Simulation summary

compound	system	method	Einstein frequency along the stiffest axis (all other atoms fixed, 64-site supercell, single k-point) [1/cm]
diamond cubic Si	lithium–germanium defect pair (Li_{i}–Ge_{Si}), charge +1, C3v symmetry, atom: the defect's Li, with 1 Ge and 9 Si as neighbours	PBEsol at r2SCAN's lattice	395